DFT results

r²SCAN gives RbIrPbH6 in No. 156 a density ρ of 6.31 g/cm^3, an energy relative to competing phases of -2 meV atom⁻¹ and an energy of cohesion of 2.95 eV per atom.
r²SCAN predicts that GaAsP2O8 in No. 5 has a density ρ of 3.47 g/cm^3, an energy relative to competing phases of 34 meV atom⁻¹ and an energy of cohesion of 4.99 eV per atom.
r²SCAN predicts that IrPd6Pt9P2 in No. 8 has a density ρ of 16.39 g/cm^3, an energy relative to competing phases of 43 meV atom⁻¹, an energy of cohesion of 5.17 eV per atom and a Fermi-level density of states of 0.98 per eV per atom.
r²SCAN gives RbB2F7 in No. 5 a density ρ of 2.50 g/cm^3, an energy relative to competing phases of 13 meV atom⁻¹ and an energy of cohesion of 5.07 eV per atom.
r2SCAN+rVV10 predicts that ZrBrCl in No. 6 has a density ρ of 4.88 g/cm^3, an energy relative to competing phases of 5 meV atom⁻¹ and an energy of cohesion of 4.70 eV per atom.
r2SCAN+rVV10 gives NaCl-type PrP a density ρ of 5.43 g/cm^3, an energy relative to competing phases of -239 meV atom⁻¹ and a Fermi-level density of states of 0.08 per eV per atom. Experimentally, it has a density of 5.72 g/cm³.
r2SCAN+rVV10 gives RbInO2 in No. 194 a density ρ of 6.30 g/cm^3, an energy relative to competing phases of -73 meV atom⁻¹ and an energy of cohesion of 4.09 eV per atom.
r2SCAN+D4 gives AlICl4 in No. 15 a density ρ of 2.56 g/cm^3.
r²SCAN predicts that SrIr2GeSi in No. 107 has a density ρ of 10.33 g/cm^3, an energy relative to competing phases of -8 meV atom⁻¹, an energy of cohesion of 5.77 eV per atom and a Fermi-level density of states of 0.24 per eV per atom.
r²SCAN predicts that Li3CaTaO5 in No. 1 has a density ρ of 5.00 g/cm^3 and an energy of cohesion of 5.65 eV per atom.
r²SCAN gives ZrOsSn in No. 189 a density ρ of 11.71 g/cm^3, an energy relative to competing phases of -16 meV atom⁻¹, an energy of cohesion of 6.09 eV per atom and a Fermi-level density of states of 0.20 per eV per atom.
r²SCAN gives Rb2PbGeBr6 in P21 a density ρ of 4.39 g/cm^3, an energy relative to competing phases of 2 meV atom⁻¹ and an energy of cohesion of 2.95 eV per atom.
r2SCAN+rVV10 predicts that NaCaNbS4 in No. 62 has a density ρ of 2.60 g/cm^3, an energy relative to competing phases of 55 meV atom⁻¹ and an energy of cohesion of 4.73 eV per atom.
r2SCAN+rVV10 predicts that Ba2ZnP2 in No. 72 has a density ρ of 4.73 g/cm^3, an energy relative to competing phases of -46 meV atom⁻¹ and an energy of cohesion of 3.76 eV per atom.
r²SCAN predicts that La2RhIn8 in No. 123 has a density ρ of 7.78 g/cm^3, an energy relative to competing phases of -2 meV atom⁻¹, an energy of cohesion of 3.54 eV per atom and a Fermi-level density of states of 0.39 per eV per atom.
r2SCAN+rVV10 predicts that Y3AlBr3 in No. 221 has a density ρ of 4.52 g/cm^3, an energy relative to competing phases of 43 meV atom⁻¹, an energy of cohesion of 4.39 eV per atom and a Fermi-level density of states of 0.18 per eV per atom.
r2SCAN+rVV10 gives ordered Rb0.5Na0.5BCl4 in No. 166 a density ρ of 2.43 g/cm^3, an energy relative to competing phases of 12 meV atom⁻¹ and an energy of cohesion of 3.64 eV per atom.
r2SCAN+rVV10 gives BeSn2OF4 in C2/m a density ρ of 5.12 g/cm^3 and an energy of cohesion of 4.73 eV per atom.
r²SCAN predicts that LaAuSn in P63mc has a density ρ of 9.54 g/cm^3, an energy relative to competing phases of -80 meV atom⁻¹, an energy of cohesion of 4.49 eV per atom and a Fermi-level density of states of 0.11 per eV per atom.
r2SCAN+rVV10 predicts that MgIn2Te3 in No. 139 has a density ρ of 6.14 g/cm^3, an energy relative to competing phases of 56 meV atom⁻¹, an energy of cohesion of 3.02 eV per atom and a Fermi-level density of states of 0.22 per eV per atom.
r²SCAN gives ThIr2Ge2 in No. 129 a density ρ of 13.78 g/cm^3, an energy relative to competing phases of -79 meV atom⁻¹, an energy of cohesion of 6.48 eV per atom and a Fermi-level density of states of 0.55 per eV per atom.
r²SCAN gives Dy2Ni2Sn in No. 71 a density ρ of 9.51 g/cm^3, an energy relative to competing phases of 14 meV atom⁻¹ and a Fermi-level density of states of 0.60 per eV per atom.
r²SCAN gives Zr2NH in P3m1 a density ρ of 6.54 g/cm^3, an energy relative to competing phases of -49 meV atom⁻¹, an energy of cohesion of 5.92 eV per atom and a Fermi-level density of states of 0.20 per eV per atom.
r2SCAN+rVV10 predicts that TlRaLaBr6 in P-6 has a density ρ of 6.05 g/cm^3 and an energy of cohesion of 3.99 eV per atom.